Calculated properties

Within PBE+D3(BJ), Bi2Sb2SeTe5 in Cm is found to have a mean distance between the bismuth site and the 6 closest atoms of 3.114 angstrom.